{"formula": "In-Ga-Zn oxide (amorphous, 5:1:3 metal atomic ratio)", "case": "In atom (bonded to 5 O at 1.99 to 2.46 Å), sample 4, generated by quenching, no defect introduced", "xc": "LAK on r²SCAN geometries", "remark": "such values missed their lab check, which had only other elements; a learned potential made the glass", "¹¹⁵In NMR quadrupolar coupling parameter C_Q [MHz]": -395}
{"formula": "a-InGaZnO₄ at a low density of 4.75 g/cm³", "case": "In atom (neighbours O at 2.08, 2.09, 2.12 and 2.50 Å; H at 1.92 Å; nearest metal Ga at 3.21 Å; 1.92 Å from the defect) at an O vacancy holding one H (charge +1; as H on metal; the missing O was bonded to 3 In; nearest metals In at 2.2 Å, In at 2.2 Å, In at 3.0 Å, Zn at 3.2 Å and In at 3.7 Å)", "xc": "LAK on r²SCAN geometries", "remark": "such values missed their lab check, which had only other elements; a learned potential made the glass", "¹¹⁵In NMR quadrupolar coupling parameter C_Q [MHz]": -184, "quadrupolar asymmetry parameter ηQ": 0.77}
{"formula": "indium zinc oxide (amorphous, 1 In per 1 Zn)", "case": "In atom (bonded to 5 O; 3.97 Å from the defect) at interstitial H (charge -1; as H on metal; nearest metals Zn at 1.7 Å, Zn at 1.8 Å, In at 2.2 Å, Zn at 3.3 Å and Zn at 3.3 Å)", "xc": "HSE06 on r²SCAN geometries", "remark": "such values missed their lab check, which had only other elements; a learned potential made the glass; usually not the lowest form at this charge; includes a lasting rearrangement of the glass", "¹¹⁵In NMR quadrupolar coupling parameter C_Q [MHz]": -111}
{"formula": "amorphous In-Ga-Zn oxide (In:Ga:Zn = 3:1:2)", "case": "In atom (bonded to 6 O; 3.69 Å from the defect) at interstitial H (charge -1; as H on metal; nearest metals Zn at 1.8 Å, In at 1.9 Å, In at 2.8 Å, Zn at 3.1 Å and Ga at 3.3 Å)", "xc": "HSE06 on r²SCAN geometries", "remark": "such values missed their lab check, which had only other elements; a learned potential made the glass; usually not the lowest form at this charge", "¹¹⁵In NMR quadrupolar coupling parameter C_Q [MHz]": 102}
{"formula": "In-Ga-Zn oxide (amorphous, 2:1:1 metal atomic ratio)", "case": "In atom (with a share of the trapped electrons; neighbours O at 2.12, 2.12, 2.13 and 2.58 Å; nearest metal In at 2.73 Å; 4.97 Å from the defect) at interstitial H (charge -1; as a hydroxyl; nearest metals In at 2.7 Å, In at 2.8 Å, In at 2.9 Å, Ga at 2.9 Å and Ga at 2.9 Å)", "xc": "LAK on r²SCAN geometries", "remark": "such values missed their lab check, which had only other elements; a learned potential made the glass; metals trap two of the electrons, and in HSE06 such forms are almost never as stable as charge +1; includes a lasting rearrangement of the glass", "¹¹⁵In NMR quadrupolar coupling parameter C_Q [MHz]": -161, "quadrupolar asymmetry parameter ηQ": 0.70}
{"formula": "In-Ga-Zn oxide (amorphous, 4:1:1 metal atomic ratio)", "case": "In atom (bonded to 6 O; to 5 O without the defect; 3.98 Å from the defect) at an O vacancy holding two H (charge 0; as two H on metals; the missing O was bonded to 4 In; nearest metals In at 2.2 Å, In at 2.2 Å, In at 2.2 Å, In at 2.3 Å and In at 3.7 Å)", "xc": "r2SCAN", "remark": "such values missed their lab check, which had only other elements; a learned potential made the glass; includes a lasting rearrangement of the glass", "¹¹⁵In NMR quadrupolar coupling parameter C_Q [MHz]": -179, "quadrupolar asymmetry parameter ηQ": 0.52}
{"formula": "amorphous In-Ga-Zn oxide (In:Ga:Zn = 4:2:3)", "case": "In atom (neighbours O at 2.07, 2.11, 2.12 and 2.13 Å; H at 1.89 Å; nearest metal In at 3.25 Å; 1.89 Å from the defect) at an O vacancy holding one H (charge +1; as H on metal; the missing O was bonded to 3 In and 1 Zn; nearest metals In at 2.1 Å, In at 2.3 Å, Zn at 2.4 Å, In at 2.7 Å and Zn at 3.1 Å)", "xc": "r2SCAN", "remark": "such values missed their lab check, which had only other elements; a learned potential made the glass", "¹¹⁵In NMR quadrupolar coupling parameter C_Q [MHz]": -218, "quadrupolar asymmetry parameter ηQ": 0.89}
{"formula": "In-Ga-Zn oxide (amorphous, 2:3:1 metal atomic ratio)", "case": "In atom (with a share of the trapped electrons; neighbours O at 2.12, 2.14, 2.17 and 2.22 Å; nearest metal Ga at 2.75 Å; 3.86 Å from the defect) at interstitial H (charge -1; as a hydroxyl; nearest metals Ga at 2.5 Å, Ga at 2.7 Å, In at 2.8 Å, In at 3.0 Å and Ga at 3.2 Å)", "xc": "LAK on r²SCAN geometries", "remark": "such values missed their lab check, which had only other elements; a learned potential made the glass; it may ionize in a larger cell; metals trap two of the electrons, and in HSE06 such forms are almost never as stable as charge +1; the sign means little, as η is near 1", "¹¹⁵In NMR quadrupolar coupling parameter C_Q [MHz]": 219, "quadrupolar asymmetry parameter ηQ": 0.95}
{"formula": "indium zinc oxide (amorphous, 1 In per 2 Zn)", "case": "In atom (bonded to 6 O; 2.73 Å from the defect) at interstitial H (charge -1; as a hydroxyl; nearest metals Zn at 2.5 Å, Zn at 2.5 Å, Zn at 2.6 Å, Zn at 2.6 Å and In at 2.7 Å)", "xc": "LAK on r²SCAN geometries", "remark": "such values missed their lab check, which had only other elements; a learned potential made the glass; it may ionize in a larger cell; metals trap two of the electrons, and in HSE06 such forms are almost never as stable as charge +1; the sign means little, as η is near 1", "¹¹⁵In NMR quadrupolar coupling parameter C_Q [MHz]": -163}
{"formula": "indium zinc oxide (amorphous, 2 In per 1 Zn)", "case": "In atom (bonded to 6 O at 2.10 to 2.30 Å), sample 2, generated by quenching, no defect introduced", "xc": "r²SCAN with semicore states", "remark": "such values missed their lab check, which had only other elements; a learned potential made the glass", "¹¹⁵In NMR quadrupolar coupling parameter C_Q [MHz]": -189}
{"formula": "indium gallium oxide (amorphous, 3 In per 1 Ga)", "case": "In atom (bonded to 5 O at 2.08 to 2.29 Å), sample 1, generated by quenching, no defect introduced", "xc": "HSE06 on r²SCAN geometries", "remark": "such values missed their lab check, which had only other elements; a learned potential made the glass", "¹¹⁵In NMR quadrupolar coupling parameter C_Q [MHz]": -147}
{"formula": "In-Ga-Zn oxide (amorphous, 3:1:1 metal atomic ratio)", "case": "In atom (bonded to 6 O; 3.57 Å from the defect) at an O vacancy (charge +2; the missing O was bonded to 3 In and 1 Ga; nearest metals Ga at 2.1 Å, In at 2.5 Å, In at 2.5 Å, In at 2.7 Å and In at 3.3 Å)", "xc": "HSE06 on r²SCAN geometries", "remark": "such values missed their lab check, which had only other elements; a learned potential made the glass", "¹¹⁵In NMR quadrupolar coupling parameter C_Q [MHz]": -218}
{"formula": "indium zinc oxide (amorphous, 1 In per 3 Zn)", "case": "In atom (with a share of the trapped electrons; neighbours O at 2.14, 2.20, 2.20, 2.23 and 2.31 Å; nearest metal Zn at 3.02 Å; 4.45 Å from the defect) at interstitial H (charge -1; as a hydroxyl; nearest metals Zn at 2.3 Å, Zn at 2.4 Å, In at 2.7 Å, Zn at 2.7 Å and Zn at 2.8 Å)", "xc": "HSE06 on r²SCAN geometries", "remark": "such values missed their lab check, which had only other elements; a learned potential made the glass; it may ionize in a larger cell; metals trap two of the electrons, and in HSE06 such forms are almost never as stable as charge +1", "¹¹⁵In NMR quadrupolar coupling parameter C_Q [MHz]": -154, "quadrupolar asymmetry parameter ηQ": 0.38}
{"formula": "indium gallium oxide (amorphous, 1 In per 1 Ga)", "case": "In atom (bonded to 5 O at 2.08 to 2.26 Å), sample 2, generated by quenching, no defect introduced", "xc": "HSE06 on r²SCAN geometries", "remark": "such values missed their lab check, which had only other elements; a learned potential made the glass", "¹¹⁵In NMR quadrupolar coupling parameter C_Q [MHz]": 194}
{"formula": "indium gallium oxide (amorphous, 2 In per 1 Ga)", "case": "In atom (bonded to 5 O; 3.35 Å from the defect) at an O vacancy holding one H (charge -1; as H on metal; the missing O was bonded to 2 In and 1 Ga; nearest metals In at 1.8 Å, In at 2.2 Å, Ga at 2.9 Å, Ga at 3.2 Å and Ga at 3.2 Å)", "xc": "HSE06 on r²SCAN geometries", "remark": "such values missed their lab check, which had only other elements; a learned potential made the glass; it may ionize in a larger cell; metals trap two of the electrons, and in HSE06 such forms are almost never as stable as charge +1", "¹¹⁵In NMR quadrupolar coupling parameter C_Q [MHz]": 339}
{"formula": "In-Ga-Zn oxide (amorphous, 1:3:6 metal atomic ratio)", "case": "In atom (bonded to 4 O; to 5 O without the defect; 2.82 Å from the defect) at an O vacancy (charge 0; the missing O was bonded to 1 In, 1 Ga and 2 Zn; nearest metals Ga at 1.7 Å, Zn at 1.7 Å, Zn at 1.9 Å, In at 2.8 Å and Ga at 3.5 Å)", "xc": "LAK on r²SCAN geometries", "remark": "such values missed their lab check, which had only other elements; a learned potential made the glass", "¹¹⁵In NMR quadrupolar coupling parameter C_Q [MHz]": 284}